Calculated properties

c-boron nitride, Au substitutional on B (Au_B) | HSE | ZPL position for electron capture by a center of charge 0 3.12 eV | relaxation energy for electron capture in charge state 0 0.45 eV | ⟨ħω⟩ (e⁻ capture, initial q = 0) 122 meV | lower-bound estimate of the Huang–Rhys parameter S for electron trapping in charge state 0 3.7 | classical activation energy for non-radiative electron capture by a centre of charge 0 3.99 eV | PL band maximum ħω_max for radiative capture of a CBM electron in charge state 0 2.67 eV
Mg3CdTe4 (space group P-43m), interstitial P, an ordered alloy | r2SCAN+rVV10 with HSE06 band edges + a polaron self-interaction correction (remark: a lower state may be missing; a charge may not be stable) | ZPL position for electron capture by a center of charge 0 1.20 eV | relaxation energy for electron capture in charge state 0 0.30 eV | ⟨ħω⟩ (e⁻ capture, initial q = 0) 31 meV | lower-bound estimate of the Huang–Rhys parameter S for electron trapping in charge state 0 9.6 | classical activation energy for non-radiative electron capture by a centre of charge 0 0.69 eV | emission linewidth at 300 K for electron capture by the 0 charge state 0.31 eV
ordered In0.25Al0.75P (space group P-43m), Li substitutional on Al (Li_Al), ordered phase of the alloy | HSE | ZPL position for electron capture by a center of charge -1 1.58 eV | relaxation energy for electron capture in charge state -1 0.32 eV | ⟨ħω⟩ (e⁻ capture, initial q = -1) 37 meV | lower-bound estimate of the Huang–Rhys parameter S for electron trapping in charge state -1 8.8 | classical activation energy for non-radiative electron capture by a centre of charge -1 1.24 eV | PL band maximum ħω_max for radiative capture of a CBM electron in charge state -1 1.26 eV
rhombohedral lithium metaniobate (space group R3c), Re substitutional on Nb (Re_Nb) | r2SCAN with HSE06 band edges (remark: a charge may not be stable) | ZPL (h⁺ capture at q = +1) 3.04 eV | Franck-Condon shift dFC for capture of a hole by a center of charge +1 0.90 eV | mean energy of the phonons coupled to hole capture by a centre of charge +1 83 meV | lower bound on the electron–phonon coupling strength (Huang–Rhys S) for hole capture at defect charge +1 10.8 | classical hole capture barrier (q = +1) 1.28 eV | emission FWHM at 300 K for hole capture in charge state +1 0.67 eV
inverse spinel dizinc stannate (space group P4122), Pd substitutional on Sn (Pd_Sn) | r2SCAN with HSE06 band edges | ZPL position for electron capture by a center of charge +1 2.39 eV | relaxation energy for electron capture in charge state +1 0.30 eV | emission linewidth at 300 K for electron capture by the +1 charge state 0.29 eV
α-Ga2O3 (space group R-3c), Rh on Ga's site | HSE | ZPL position for electron capture by a center of charge +1 3.01 eV | relaxation energy for electron capture in charge state +1 0.83 eV | ⟨ħω⟩ (e⁻ capture, initial q = +1) 76 meV | lower-bound estimate of the Huang–Rhys parameter S for electron trapping in charge state +1 10.8 | classical activation energy for non-radiative electron capture by a centre of charge +1 1.45 eV | PL band maximum ħω_max for radiative capture of a CBM electron in charge state +1 2.19 eV
ordered ZnSe0.25S0.75 (space group P-43m), interstitial Ti (Ti_i), ordered phase of the alloy | DD-RSH-CAM (remark: a lower state may be missing; this method missed its lab check on levels) | ZPL (h⁺ capture at q = +1) 2.50 eV | Franck-Condon shift dFC for capture of a hole by a center of charge +1 0.30 eV | mean energy of the phonons coupled to hole capture by a centre of charge +1 32 meV | lower bound on the electron–phonon coupling strength (Huang–Rhys S) for hole capture at defect charge +1 9.2 | classical hole capture barrier (q = +1) 4.09 eV | free-to-bound emission peak (radiative hole capture, initial q = +1) 2.20 eV
Ga3AlP4 (space group P-43m), Ta on Al's site, an ordered alloy | HSE | ZPL position for electron capture by a center of charge +1 1.33 eV | relaxation energy for electron capture in charge state +1 0.12 eV | PL band maximum ħω_max for radiative capture of a CBM electron in charge state +1 1.21 eV | emission linewidth at 300 K for electron capture by the +1 charge state 0.18 eV
cubic boron monoarsenide (space group F-43m), interstitial Mn (Mn_i) | DD-RSH-CAM (remark: a lower state may be missing; this method missed its lab check on levels) | ZPL position for electron capture by a center of charge +2 1.03 eV | relaxation energy for electron capture in charge state +2 0.09 eV | ⟨ħω⟩ (e⁻ capture, initial q = +2) 55 meV | lower-bound estimate of the Huang–Rhys parameter S for electron trapping in charge state +2 1.7 | classical activation energy for non-radiative electron capture by a centre of charge +2 2.39 eV | PL band maximum ħω_max for radiative capture of a CBM electron in charge state +2 0.94 eV
alpha-molybdenum(IV) telluride, vanadium substitutional on Mo | DD-RSH-CAM (remark: this method missed its lab check on levels) | ZPL position for electron capture by a center of charge 0 0.84 eV | relaxation energy for electron capture in charge state 0 0.03 eV | PL band maximum ħω_max for radiative capture of a CBM electron in charge state 0 0.81 eV | emission linewidth at 300 K for electron capture by the 0 charge state 0.10 eV
ordered Mg0.5Zn0.5Se (space group P-4m2), Pt substitutional on Mg (Pt_Mg), ordered phase of the alloy | r2SCAN+rVV10 with HSE06 band edges | ZPL (h⁺ capture at q = -1) 1.91 eV | Franck-Condon shift dFC for capture of a hole by a center of charge -1 0.73 eV | mean energy of the phonons coupled to hole capture by a centre of charge -1 15 meV | lower bound on the electron–phonon coupling strength (Huang–Rhys S) for hole capture at defect charge -1 47.7 | classical hole capture barrier (q = -1) 0.47 eV | emission FWHM at 300 K for hole capture in charge state -1 0.46 eV
ordered Ga0.5Al0.5Sb (space group P-4m2), interstitial Fe (Fe_i), ordered phase of the alloy | DD-RSH-CAM (remark: a lower state may be missing; this method missed its lab check on levels) | ZPL position for electron capture by a center of charge +2 0.78 eV | relaxation energy for electron capture in charge state +2 0.39 eV | PL band maximum ħω_max for radiative capture of a CBM electron in charge state +2 0.38 eV | emission linewidth at 300 K for electron capture by the +2 charge state 0.34 eV